Q: What does RPBE//r2SCAN+rVV10 give for the reaction Si2H6(g) → Si2H5* + H* (dissociative adsorption) at the two atoms of one dimer (bare Si and bare Si) on biaxially strained (−3.0%) clean Si(001)-(2×1) (2.22 nm² surface cell) (remark: not checked against measurements)?
A: The precursor-state adsorption energy before reaction (negative = bound) is 0.12 eV and the product energy referenced to the separated reactants is -1.59 eV.